formula, case, functional, remark, "Fermi level, counted upwards from the conduction band minimum, at which the ion takes two electrons and parts into a neutral O vacancy and a distant ion (charge +1) [eV]"
F occupying the oxygen site in a-InGaZnO₄ cooled from the melt at 3 K/ps, "at an O site originally bonded to Ga at 1.84 Å, In at 2.06 Å, In at 2.12 Å", HSE, a learned potential made the glass; not checked against measurements; one site in one model, 0.65
substitutional chlorine impurity (Cl_O) in amorphous In-Ga-Zn-O of composition In:Ga:Zn = 1:2:1, "at an O site originally bonded to Zn at 1.99 Å, In at 2.16 Å, Ga at 2.18 Å, In at 2.23 Å", DD-PBE0, a learned potential made the glass; not checked against measurements; one site in one model; may include the glass's own relaxation, -0.55